Task: estimate the optB86b-vdW result for 2L InSe in the parallel AbbA BccB structure (vertical pressure P_z = 0.5 GPa, site labels in bottom-up order, uppercase anions) (remark: not checked against measurements; sensitive to the choice of valence shells).
Answer: vertical separation between the closest atomic planes of neighboring layers 2.919 Å

Q: What does r²SCAN+rVV10 give for the SeWS/SWSe bilayer of Janus WSSe in the AbA BcB configuration (anion positions in capital letters, lowest atomic plane first) (remark: not checked against measurements)?
A: The vertical separation between the closest atomic planes of neighboring layers is 3.098 Å, the electrostatic potential of the top vacuum region relative to the bottom one is -63.3 mV, the ω_shear (rigid layers) is 15.6 1/cm, the LB mode frequency (rigid-layer approximation) is 27.0 1/cm, the valence band splitting at the K point (top two bands) is 67 meV and the mean on-site electrostatic potential of the top layer with respect to that of the bottom layer is -62.7 mV.

Task: estimate the LDA result for single-layer PtS2 stacked on single-layer GaS in the parallel AbbA BcA arrangement (bottom-up stacking notation, uppercase anions, strained into a commensurate 1×1 cell) (remark: not checked against measurements).
Answer: vertical separation between the closest atomic planes of neighboring layers 2.816 Å, electrostatic potential of the top vacuum region relative to the bottom one -285.1 mV, ω_shear (rigid layers) 21.0 1/cm and LB mode frequency (rigid-layer approximation) 30.3 1/cm

Q: What does rev-vdW-DF2 give for an R-stacked bilayer of trigonal prismatic WS2 with the top-layer anions directly above the bottom-layer metal atoms (vertical pressure P_z = 8 GPa, site labels in bottom-up order, uppercase anions) (remark: not checked against measurements; sensitive to the choice of valence shells)?
A: The vertical separation between the closest atomic planes of neighboring layers is 2.559 Å.

Q: What does r²SCAN+rVV10 give for a bilayer of WSSe (Se-W-S from the bottom) on MoSe2 in AbA BaB stacking (sites lettered from the bottom, anions in capitals, strained to a common lattice) (remark: not checked against measurements)?
A: The vertical separation between the closest atomic planes of neighboring layers is 3.282 Å, the electrostatic potential of the top vacuum region relative to the bottom one is -671.5 mV, the ω_shear (rigid layers) is 16.6 1/cm, the LB mode frequency (rigid-layer approximation) is 28.4 1/cm and the sheet density of electrons donated by the lower layer to the upper layer is -1.01 ×10¹² cm⁻².

Q: What does r²SCAN+rVV10 give for a bilayer of H-WSTe (Te-W-S from the bottom) on MoSe2 in AbA BcB stacking (bottom-up stacking notation, uppercase anions, strained into a commensurate 1×1 cell) (remark: not checked against measurements)?
A: The vertical separation between the closest atomic planes of neighboring layers is 3.508 Å, the electrostatic potential of the top vacuum region relative to the bottom one is -1356.6 mV, the ω_shear (rigid layers) is 13.2 1/cm, the LB mode frequency (rigid-layer approximation) is 25.9 1/cm and the sheet density of electrons donated by the lower layer to the upper layer is -3.94 ×10¹² cm⁻².

Q: What does optB86b-vdW give for monolayer WSSe (S-W-Se from bottom to top) on monolayer WSe2 with AbA BcB stacking (bottom-up stacking notation, uppercase anions, strained into a commensurate 1×1 cell) (remark: not checked against measurements; sensitive to the choice of valence shells)?
A: The vertical separation between the closest atomic planes of neighboring layers is 3.087 Å.

Q: What does rev-vdW-DF2 give for bilayer α-In2Se3 with AbBcA BaCcB stacking (tetrahedral sides facing away from each other) (vertical pressure P_z = 0.5 GPa, site labels in bottom-up order, uppercase anions) (remark: not checked against measurements; a layer's own planes slip at some shifts, so it may keep its form only by symmetry; sensitive to the choice of valence shells)?
A: The vertical separation between the closest atomic planes of neighboring layers is 2.830 Å.

Q: What does rev-vdW-DF2 give for a parallel bilayer of SnSe2 on ZrSe2 in AbC AbC stacking (sites lettered from the bottom, anions in capitals, strained to a common lattice) (remark: not checked against measurements; sensitive to the choice of valence shells)?
A: The vertical separation between the closest atomic planes of neighboring layers is 2.968 Å.

Task: estimate the r²SCAN+rVV10 result for monolayer H-WSTe (Te-W-S from bottom to top) on monolayer WSe2 with AbA BaB stacking (bottom-up stacking notation, uppercase anions, strained into a commensurate 1×1 cell) (remark: not checked against measurements).
Answer: vertical separation between the closest atomic planes of neighboring layers 3.433 Å, electrostatic potential of the top vacuum region relative to the bottom one -1382.3 mV, ω_shear (rigid layers) 15.8 1/cm, LB mode frequency (rigid-layer approximation) 25.3 1/cm and sheet density of electrons donated by the lower layer to the upper layer -3.15 ×10¹² cm⁻²

Task: estimate the LDA result for a bilayer of GaSe-type Ga2SSe (Se-Ga-Ga-S from the bottom) on H-MoTe2 in AbA BccB stacking (bottom-up stacking notation, uppercase anions, strained into a commensurate 1×1 cell) (remark: not checked against measurements).
Answer: vertical separation between the closest atomic planes of neighboring layers 3.208 Å, electrostatic potential of the top vacuum region relative to the bottom one -208.3 mV, ω_shear (rigid layers) 17.0 1/cm and LB mode frequency (rigid-layer approximation) 26.6 1/cm

Task: estimate the LDA result for a bilayer of WSSe (Se-W-S from the bottom) on MoSSe (S-Mo-Se from the bottom) in AbA BaB stacking (sites lettered from the bottom, anions in capitals, strained to a common lattice) (remark: not checked against measurements).
Answer: vertical separation between the closest atomic planes of neighboring layers 3.080 Å, electrostatic potential of the top vacuum region relative to the bottom one 62.4 mV, ω_shear (rigid layers) 21.6 1/cm and LB mode frequency (rigid-layer approximation) 32.1 1/cm

Task: estimate the optB86b-vdW result for an antiparallel bilayer of HfS2 in AbC AcB stacking (under a vertical pressure of 4 GPa, sites lettered from the bottom, anions in capitals) (remark: not checked against measurements; sensitive to the choice of valence shells).
Answer: vertical separation between the closest atomic planes of neighboring layers 2.669 Å

Task: estimate the r²SCAN+rVV10 result for a pair of In2S3 monolayers isostructural with α-In2Se3 and stacked as AbBcA (lower, fourfold side down) and BaCcB (upper, fourfold side up) (anion positions in capital letters, lowest atomic plane first) (remark: not checked against measurements; a layer's own planes slip at some shifts, so it may keep its form only by symmetry).
Answer: vertical separation between the closest atomic planes of neighboring layers 2.986 Å, electrostatic potential of the top vacuum region relative to the bottom one -3.7 mV, ω_shear (rigid layers) 15.3 1/cm, LB mode frequency (rigid-layer approximation) 25.8 1/cm, mean on-site electrostatic potential of the top layer with respect to that of the bottom layer -3.8 mV and sheet density of electrons donated by the lower layer to the upper layer -0.29 ×10¹² cm⁻²

Task: estimate the r²SCAN+rVV10 result for a parallel bilayer of MoS2 in AbA BcB stacking (under a vertical pressure of 1 GPa, sites lettered from the bottom, anions in capitals) (remark: not checked against measurements).
Answer: vertical separation between the closest atomic planes of neighboring layers 2.990 Å, electrostatic potential of the top vacuum region relative to the bottom one -69.9 mV, ω_shear (rigid layers) 24.8 1/cm, LB mode frequency (rigid-layer approximation) 43.0 1/cm, valence band splitting at the K point (top two bands) 75 meV and mean on-site electrostatic potential of the top layer with respect to that of the bottom layer -67.9 mV

Q: What does r²SCAN+rVV10 give for an antiparallel bilayer of H-WTe2 on H-MoTe2 in AbA BaB stacking (bottom-up stacking notation, uppercase anions, strained into a commensurate 1×1 cell) (remark: not checked against measurements)?
A: The vertical separation between the closest atomic planes of neighboring layers is 3.533 Å, the electrostatic potential of the top vacuum region relative to the bottom one is 36.6 mV, the ω_shear (rigid layers) is 15.6 1/cm, the LB mode frequency (rigid-layer approximation) is 23.6 1/cm and the sheet density of electrons donated by the lower layer to the upper layer is -1.04 ×10¹² cm⁻².

Task: estimate the r²SCAN+rVV10 result for a bilayer of MoSSe (S-Mo-Se from the bottom) in AbA BaB stacking (anion positions in capital letters, lowest atomic plane first).
Answer: vertical separation between the closest atomic planes of neighboring layers 3.188 Å, ω_shear (rigid layers) 18.7 1/cm and LB mode frequency (rigid-layer approximation) 33.3 1/cm

Q: What does r²SCAN+rVV10 give for the AcBbA BcCaB configuration of double-layer Ga2S3 (α-In2Se3 structure type, inner cations tetrahedral, outer cations octahedral) (anion positions in capital letters, lowest atomic plane first) (remark: not checked against measurements)?
A: The vertical separation between the closest atomic planes of neighboring layers is 3.187 Å, the electrostatic potential of the top vacuum region relative to the bottom one is -5.0 mV, the ω_shear (rigid layers) is 15.5 1/cm, the LB mode frequency (rigid-layer approximation) is 28.6 1/cm, the mean on-site electrostatic potential of the top layer with respect to that of the bottom layer is -6.1 mV and the sheet density of electrons donated by the lower layer to the upper layer is 0.41 ×10¹² cm⁻².

Q: What does rev-vdW-DF2 give for a parallel bilayer of SnS2 on H-MoTe2 in AbA BcA stacking (bottom-up stacking notation, uppercase anions, strained into a commensurate 1×1 cell) (remark: not checked against measurements; sensitive to the choice of valence shells)?
A: The vertical separation between the closest atomic planes of neighboring layers is 3.108 Å.

Q: What does optB86b-vdW give for antiparallel bilayer ZrSe2 with AbC AcB stacking (+2% in-plane biaxial strain, sites labeled bottom to top, uppercase for anions and lowercase for cations) (remark: not checked against measurements; sensitive to the choice of valence shells)?
A: The vertical separation between the closest atomic planes of neighboring layers is 3.076 Å.

Task: estimate the optB86b-vdW result for antiparallel bilayer SnS2 with AbC AcB stacking (vertical pressure P_z = 4 GPa, site labels in bottom-up order, uppercase anions) (remark: not checked against measurements; sensitive to the choice of valence shells).
Answer: vertical separation between the closest atomic planes of neighboring layers 2.511 Å

Q: What does rev-vdW-DF2 give for parallel-stacked bilayer BN (Ab Bc registry) (vertical pressure P_z = 4 GPa, site labels in bottom-up order, uppercase anions) (remark: not checked against measurements; sensitive to the choice of valence shells)?
A: The vertical separation between the closest atomic planes of neighboring layers is 3.031 Å.

Q: What does optB86b-vdW give for antiparallel bilayer PtS2 with AbC AcB stacking (vertical pressure P_z = 2 GPa, site labels in bottom-up order, uppercase anions) (remark: not checked against measurements; sensitive to the choice of valence shells)?
A: The vertical separation between the closest atomic planes of neighboring layers is 2.587 Å.

Q: What does r²SCAN+rVV10 give for antiparallel bilayer SnSe2 with AbC AcB stacking (+2% in-plane biaxial strain, sites labeled bottom to top, uppercase for anions and lowercase for cations) (remark: not checked against measurements)?
A: The vertical separation between the closest atomic planes of neighboring layers is 3.045 Å, the electrostatic potential of the top vacuum region relative to the bottom one is 23.2 mV, the ω_shear (rigid layers) is 17.2 1/cm, the LB mode frequency (rigid-layer approximation) is 26.1 1/cm, the mean on-site electrostatic potential of the top layer with respect to that of the bottom layer is 24.8 mV and the sheet density of electrons donated by the lower layer to the upper layer is -0.65 ×10¹² cm⁻².